First-principles data

Task: estimate the r2SCAN+rVV10 result for the band of the bend of OH bonded to Si (mixed with the Si-O stretch of OH bonded to Si; the higher in wavenumber of 2 such; one mode per cell) at the reacting site before the step O-HfCl3* + NH3 → O-HfCl2(NH2)* + HCl (earlier: HfCl4 binds at O-H and loses Cl as HCl) on α-cristobalite SiO2(101) surface with 4.9 single silanol groups per nm² (A_cell = 1.6 nm²) (remark: not checked against measurements).
Answer: infrared band strength per cell for out-of-plane polarisation 59 km/mol